First-principles data

Formula	Symmetry	System	Theory	Surface formation energy [J/m2]
HfSiO4	I41/amd	(100) surface	r2SCAN+rVV10	1.37
tetragonal Mn2B	I4/mcm	(321) surface	DFT-r2SCAN	2.70
(101̄1) rhombohedral Sc₂Co₃Al surface	R3̄m, no. 166	-	r2SCAN+rVV10	2.18
(101̄) monoclinic K₂PbIn₂O₆ surface	C2/m, no. 12	-	DFT-r2SCAN	0.62
(111̄) triclinic Cu₁₆Hg₈AuSi₇Te₂₄S₈ surface	P1, no. 1	-	r2SCAN+rVV10	0.48
Hf5CN4	R-3m	(10-17) surface	DFT-r2SCAN	1.93
(302̄) monoclinic Zr₂Ti₃Ge₄ surface	P2₁/c, no. 14	-	DFT-r2SCAN	1.96
(101) orthorhombic Y₃ZnC₃ surface	Pmma, no. 51	-	r2SCAN+D4	1.36